Within LDA, rutile TiO2 with 2 Al for Ti and 1 O vacancy in 8 formula units (lowest arrangement found, (001) film at +2% biaxial strain, space group Cm, the ideal rutile cell's axes a ≤ b) (remark: not checked against measurements; undoped rutile TiO2 comes out much too soft; includes local shifts around the defects) is found to have a mean polar off-centring of titanium along the a axis of 0.045 Å, a polar displacement parallel to b averaged over titanium sites of 0.045 Å, an avg. Ti polar shift ∥ c of 0.039 Å and an ionic polarisation (point-charge model, formal valences) of 13.7 μC/cm².